Calculated properties

compound & symmetry & theory & remark & magnetic moment [μB/atom] \\
\hline
FeTaV₂O₈ & P2/m & r2SCAN+U & the magnetic order is undecided & 0.2 \\